[HISS] V_O in a-In-Ga-Zn-O (In:Ga:Zn = 1:1:4), 156-atom sample no. 3 (remark: a learned potential made the glass; not checked against measurements): (+2/0) charge transition level below the conduction band minimum, between the most stable site of each charge state = 0.31 eV
[HISS] O_i in amorphous InGaZnO₄, at a site where it rests at charge 0 as a peroxide ion, with O bonded to Ga at 2.04 Å, Zn at 2.16 Å, In at 2.27 Å, and O bonded to Ga at 2.06 Å, Ga at 2.15 Å, In at 2.42 Å (remark: a learned potential made the glass; not checked against measurements, and a related check on crystals missed; a single hole may be bound too weakly; one site in one model): charge-state transition level (0/-1) under the CBM = 0.83 eV, charge-state transition level (-1/-2) under the CBM = 1.79 eV, charge-state transition level (0/-1) referenced to the VBM = 2.66 eV, charge-state transition level (-1/-2) referenced to the VBM = 1.71 eV
[HSE06] defect of charge +2 consisting of holes self-trapped as a peroxide in non-crystalline In₂O₃, on atoms within a few Å of an O site at the top of the valence band, originally bonded to In at 2.06 Å, In at 2.10 Å, In at 2.12 Å (remark: a learned potential made the glass; not checked against measurements, and a related check on crystals missed; one site in one model; includes a lasting rearrangement of the glass): charge-state transition level (+2/0) under the CBM = 1.02 eV, charge-state transition level (+2/0) referenced to the VBM = 0.86 eV
[DD-PBE0] interstitial O in amorphous Ga2O3, at a site where it rests at charge 0 as a peroxide ion, with O bonded to Ga at 1.95 Å, Ga at 1.97 Å, and O bonded to Ga at 1.91 Å, Ga at 2.03 Å (remark: a learned potential made the glass; not checked against measurements, and a related check on crystals missed; a single hole may be bound too weakly; one site in one model): charge-state transition level (0/-1) under the CBM = 1.82 eV, charge-state transition level (-1/-2) under the CBM = 2.39 eV, charge-state transition level (0/-1) referenced to the VBM = 3.05 eV, charge-state transition level (-1/-2) referenced to the VBM = 2.48 eV
[r2SCAN] single N-for-O substitution in an amorphous oxide with cation composition In:Ga:Zn = 2:3:1, at an O site originally bonded to Ga at 1.88 Å, Ga at 2.02 Å, Zn at 2.12 Å, In at 2.22 Å (remark: a learned potential made the glass; not checked against measurements, and a related check on crystals missed; a single hole may be bound too weakly; one site in one model): charge-state transition level (+1/0) under the CBM = 1.21 eV, charge-state transition level (0/-1) under the CBM = 1.05 eV, charge-state transition level (+1/0) referenced to the VBM = 0.39 eV, charge-state transition level (0/-1) referenced to the VBM = 0.54 eV
[HSE06 (relaxed in HSE06)] O-site F in amorphous Ga-Zn mixed oxide ([Ga]:[Zn] = 1:5), at an O site originally bonded to Ga at 1.82 Å, Ga at 1.84 Å, Zn at 1.98 Å (remark: a learned potential made the glass; not checked against measurements; one site in one model; the ion has left its site, so it's more like an interstitial near a neutral vacancy): charge-state transition level (+1/-1) under the CBM = -0.14 eV
[DD-PBE0] interstitial O₂ in a-InGaZnO with In:Ga:Zn = 3:1:2, at a site beside a void where it rests at charge 0 as a triplet O2 molecule, with O bonded to Zn at 2.45 Å, and O bonded to no metal (remark: a learned potential made the glass; not checked against measurements, and a related check on crystals missed; one site in one model): charge-state transition level (0/-2) under the CBM = 0.60 eV
[DD-PBE0] O-site F in amorphous Ga-Zn mixed oxide ([Ga]:[Zn] = 1:2), at an O site originally bonded to Ga at 1.87 Å, Zn at 1.99 Å, Zn at 2.20 Å, Zn at 2.21 Å (remark: a learned potential made the glass; not checked against measurements; one site in one model): charge-state transition level (+1/-1) under the CBM = 0.44 eV
[HSE06] N on O's site in amorphous In-Ga oxide (In:Ga = 3:1), at an O site originally bonded to In at 2.14 Å, In at 2.19 Å, In at 2.28 Å (remark: a learned potential made the glass; not checked against measurements, and a related check on crystals missed; the RPA puts such levels lower in energy; one site in one model): charge-state transition level (+1/-1) under the CBM = 0.28 eV
[r2SCAN] Cl on O's site in amorphous In-Ga oxide (In:Ga = 1:1), at an O site originally bonded to Ga at 1.83 Å, In at 2.09 Å, In at 2.10 Å (remark: a learned potential made the glass; not checked against measurements; one site in one model; the ion has left its site, so it's more like an interstitial near a neutral vacancy): charge-state transition level (+1/-1) under the CBM = -0.58 eV
[HISS] Cl on O's site in amorphous In-Ga oxide (In:Ga = 1:2), at an O site originally bonded to Ga at 1.94 Å, Ga at 1.97 Å, In at 2.19 Å (remark: a learned potential made the glass; not checked against measurements; one site in one model; includes a lasting rearrangement of the glass): charge-state transition level (+1/-1) under the CBM = -0.34 eV
[DD-PBE0] N on O's site in amorphous In-Ga-Zn oxide (In:Ga:Zn = 5:1:3), at an O site originally bonded to Ga at 1.88 Å, In at 2.16 Å, In at 2.18 Å, In at 2.23 Å (remark: a learned potential made the glass; not checked against measurements, and a related check on crystals missed; a single hole may be bound too weakly; one site in one model): charge-state transition level (+1/0) under the CBM = 0.72 eV, charge-state transition level (0/-1) under the CBM = 0.80 eV, charge-state transition level (+1/0) referenced to the VBM = 2.06 eV, charge-state transition level (0/-1) referenced to the VBM = 1.98 eV